interstitial Na in amorphous TiO$_2$, charge state +1, E$_F$ at midgap, averaged over the lowest-energy site of each cell / DD-PBE0 on r2SCAN geometries (remark: not checked against measurements; a learned potential made the glass) / solution energy relative to a free Na atom: -4.25 eV
hydrogenated a-SiCN containing 39 atom % H (Si$_{36}$N$_{22}$C$_{28}$H$_{54}$ supercell), one H2O molecule, most stable site in a single supercell, center 1.84 Å from the nearest unperturbed host atom, shortest guest–host distance d(O–H) = 1.83 Å / r2SCAN on r2SCAN+rVV10 geometries (remark: not checked against measurements; the glass is a bond-switching model; for the intact gas, which may also react with the glass) / solution energy (relative to the free gas, negative if bound): -0.48 eV
Ta4N3 [I4/mmm], Ni on N's site, an ordered alloy, the lowest of the inequivalent sites, rich limits set by the pure elements or spontaneous vacancies, ignoring other compounds / PBEsol on r2SCAN geometries (remark: not checked against measurements) / E$_{sol}$(Ni), Ta-rich, μ_Ni = E$_{bulk}$(Ni): 2.70 eV / E$_{sol}$(Ni), N-rich, μ_Ni = E$_{bulk}$(Ni): 4.04 eV
Ta2AlC [P63/mmc], H trapped at a vacancy of Ta, H next to 1 Al and 2 Ta, including the vacancy's formation, H taken from H2 gas, removed Ta referred to the pure element / PBEsol on rescaled r2SCAN geometries (remark: not checked against measurements) / solution energy E$_{sol}$ excluding zero-point energy: 3.48 eV / ZPE-corrected solution energy (ZPE from r2SCAN): 3.57 eV
amorphous GeS2, one He atom, at one cell's lowest site, centred 3.29 Å from the nearest atom of the undisturbed glass, closest contact He to S 3.29 Å / r2SCAN+rVV10 (remark: not checked against measurements; a learned potential made the glass) / solution energy (relative to the free gas, negative if bound): -0.02 eV / vibrational zero-point contribution to the solution energy E$_{sol}$: 0.02 eV
cubic tantalum metal [Im$\bar{3}$m, no. 229], O at a vacancy trap site, O coordination: 5 Ta, incl. E$_f$(vacancy), O source: O$_2$ gas / RPBE on rescaled r2SCAN geometries (remark: not checked against measurements) / solution energy E$_{sol}$ excluding zero-point energy: -1.32 eV / ZPE-corrected solution energy (ZPE from r2SCAN): -1.28 eV
cubic niobium metal [Im$\bar{3}$m, no. 229], H$_{\mathrm{i}}$ center, H absorbed from H$_2$ gas into its preferred site, coordinated to 4 Nb / PBEsol on rescaled r2SCAN geometries / solution energy E$_{sol}$ excluding zero-point energy: -0.53 eV / ZPE-corrected solution energy (ZPE from r2SCAN): -0.43 eV
an extra Zn atom in amorphous Al2O3, charge +2, Fermi level at mid-gap, mean over cells' lowest sites / PBEsol on r2SCAN geometries (remark: not checked against measurements; a learned potential made the glass) / heat of solution relative to bulk Zn: 0.54 eV / solution energy relative to a free Zn atom: -1.04 eV